{"compound": "Ti2SnPtS8", "space_group": "P3m1, no. 156", "method": "PBEsol+DMFT", "largest long-lived d-shell local moment in the paramagnetic state [Bohr magnetons]": 0.000, "highest instantaneous on-site magnetic moment of the d electrons [Bohr magnetons]": 1.396}
{"compound": "VFeSb", "space_group": "P6_3/mmc, no. 194", "method": "PBEsol+DMFT", "largest long-lived d-shell local moment in the paramagnetic state [Bohr magnetons]": 0.655, "highest instantaneous on-site magnetic moment of the d electrons [Bohr magnetons]": 2.018, "quasiparticle mass enhancement": 1.688}
{"compound": "V3GaO8", "space_group": "Cm, no. 8", "system": "-2.4% uniaxial strain parallel to [010]", "method": "PBEsol+DMFT", "largest long-lived d-shell local moment in the paramagnetic state [Bohr magnetons]": 1.049, "highest instantaneous on-site magnetic moment of the d electrons [Bohr magnetons]": 1.722}
{"compound": "CuInNO", "space_group": "Pmc2_1, no. 26", "method": "PBEsol+DMFT", "largest long-lived d-shell local moment in the paramagnetic state [Bohr magnetons]": 0.045, "highest instantaneous on-site magnetic moment of the d electrons [Bohr magnetons]": 0.541, "quasiparticle mass enhancement": 1.040}
{"compound": "FePt", "space_group": "Amm2, no. 38", "method": "PBEsol+DMFT", "largest long-lived d-shell local moment in the paramagnetic state [Bohr magnetons]": 2.700, "highest instantaneous on-site magnetic moment of the d electrons [Bohr magnetons]": 2.894}
{"compound": "Cr2S3", "space_group": "R-3c, no. 167", "method": "PBEsol+DMFT", "largest long-lived d-shell local moment in the paramagnetic state [Bohr magnetons]": 3.100, "highest instantaneous on-site magnetic moment of the d electrons [Bohr magnetons]": 3.318}
{"compound": "TaCo3S4", "space_group": "P-43m, no. 215", "system": "lattice parameters set to VCo3S4 values", "method": "PBEsol+DMFT", "largest long-lived d-shell local moment in the paramagnetic state [Bohr magnetons]": 0.627, "highest instantaneous on-site magnetic moment of the d electrons [Bohr magnetons]": 1.585, "quasiparticle mass enhancement": 1.954}
{"compound": "BaRhCl6", "space_group": "R-3m, no. 166", "method": "PBEsol+DMFT", "largest long-lived d-shell local moment in the paramagnetic state [Bohr magnetons]": 0.559, "highest instantaneous on-site magnetic moment of the d electrons [Bohr magnetons]": 1.371, "quasiparticle mass enhancement": 1.657}
{"compound": "Sr2CoAuN", "space_group": "P4/mmm", "method": "PBEsol+DMFT", "largest long-lived d-shell local moment in the paramagnetic state [Bohr magnetons]": 0.826, "highest instantaneous on-site magnetic moment of the d electrons [Bohr magnetons]": 1.675, "quasiparticle mass enhancement": 2.112}
{"compound": "Sc2NiAg", "space_group": "Fm-3m, no. 225", "method": "PBEsol+DMFT", "largest long-lived d-shell local moment in the paramagnetic state [Bohr magnetons]": 0.082, "highest instantaneous on-site magnetic moment of the d electrons [Bohr magnetons]": 1.015, "quasiparticle mass enhancement": 1.108}
{"compound": "VCu3", "space_group": "Fm-3m, no. 225", "method": "PBEsol+DMFT", "largest long-lived d-shell local moment in the paramagnetic state [Bohr magnetons]": 1.530, "highest instantaneous on-site magnetic moment of the d electrons [Bohr magnetons]": 2.525, "quasiparticle mass enhancement": 2.321}
{"compound": "TaNiP", "space_group": "P6_3/mmc, no. 194", "system": "lattice parameters set to HfNiP values", "method": "PBEsol+DMFT", "largest long-lived d-shell local moment in the paramagnetic state [Bohr magnetons]": 0.000, "highest instantaneous on-site magnetic moment of the d electrons [Bohr magnetons]": 0.973, "quasiparticle mass enhancement": 1.040}
{"compound": "WCo4Al3", "space_group": "I4/mmm, no. 139", "system": "lattice parameters set to WRu4Al3 values", "method": "PBEsol+DMFT", "largest long-lived d-shell local moment in the paramagnetic state [Bohr magnetons]": 0.523, "highest instantaneous on-site magnetic moment of the d electrons [Bohr magnetons]": 1.475, "quasiparticle mass enhancement": 2.014}
{"compound": "Ru5Pt3", "space_group": "P-6m2, no. 187", "method": "PBEsol+DMFT", "largest long-lived d-shell local moment in the paramagnetic state [Bohr magnetons]": 0.143, "highest instantaneous on-site magnetic moment of the d electrons [Bohr magnetons]": 1.598, "quasiparticle mass enhancement": 1.120}
{"compound": "Ti3Rh", "space_group": "Cmcm", "method": "PBEsol+DMFT", "largest long-lived d-shell local moment in the paramagnetic state [Bohr magnetons]": 0.200, "highest instantaneous on-site magnetic moment of the d electrons [Bohr magnetons]": 1.681, "quasiparticle mass enhancement": 1.201}
{"compound": "Mo4Ag", "space_group": "P-1, no. 2", "method": "PBEsol+DMFT", "largest long-lived d-shell local moment in the paramagnetic state [Bohr magnetons]": 0.111, "highest instantaneous on-site magnetic moment of the d electrons [Bohr magnetons]": 1.763, "quasiparticle mass enhancement": 1.115}
{"compound": "CrFeCoGa", "space_group": "F-43m, no. 216", "system": "lattice parameters set to CrFeCoSi values", "method": "PBEsol+DMFT", "largest long-lived d-shell local moment in the paramagnetic state [Bohr magnetons]": 2.047, "highest instantaneous on-site magnetic moment of the d electrons [Bohr magnetons]": 2.430}
{"compound": "Ti2Al", "space_group": "P-62m, no. 189", "method": "PBEsol+DMFT", "largest long-lived d-shell local moment in the paramagnetic state [Bohr magnetons]": 0.148, "highest instantaneous on-site magnetic moment of the d electrons [Bohr magnetons]": 1.676, "quasiparticle mass enhancement": 1.203}
{"compound": "FeAl", "space_group": "Imma, no. 74", "system": "biaxially strained by +1% in the (001) plane", "method": "PBEsol+DMFT", "largest long-lived d-shell local moment in the paramagnetic state [Bohr magnetons]": 1.264, "highest instantaneous on-site magnetic moment of the d electrons [Bohr magnetons]": 2.043, "quasiparticle mass enhancement": 3.386}
{"compound": "Hf2WPd", "space_group": "P4/mmm, no. 123", "method": "PBEsol+DMFT", "largest long-lived d-shell local moment in the paramagnetic state [Bohr magnetons]": 0.016, "highest instantaneous on-site magnetic moment of the d electrons [Bohr magnetons]": 0.792, "quasiparticle mass enhancement": 1.004}
{"compound": "VPt", "space_group": "P4/mmm", "method": "PBEsol+DMFT", "largest long-lived d-shell local moment in the paramagnetic state [Bohr magnetons]": 0.356, "highest instantaneous on-site magnetic moment of the d electrons [Bohr magnetons]": 1.943, "quasiparticle mass enhancement": 1.400}
{"compound": "PdNi2Al", "space_group": "P4/mmm, no. 123", "system": "-0.5% uniaxial strain parallel to [001]", "method": "PBEsol+DMFT", "largest long-lived d-shell local moment in the paramagnetic state [Bohr magnetons]": 0.231, "highest instantaneous on-site magnetic moment of the d electrons [Bohr magnetons]": 1.008, "quasiparticle mass enhancement": 1.856}
{"compound": "FeIr2Mg3", "space_group": "P4/mmm, no. 123", "method": "PBEsol+DMFT", "remark": "not the ground state", "largest long-lived d-shell local moment in the paramagnetic state [Bohr magnetons]": 2.597, "highest instantaneous on-site magnetic moment of the d electrons [Bohr magnetons]": 2.714}
{"compound": "Rh2Cu3", "space_group": "R-3m", "method": "PBEsol+DMFT", "largest long-lived d-shell local moment in the paramagnetic state [Bohr magnetons]": 0.295, "highest instantaneous on-site magnetic moment of the d electrons [Bohr magnetons]": 1.237, "quasiparticle mass enhancement": 1.313}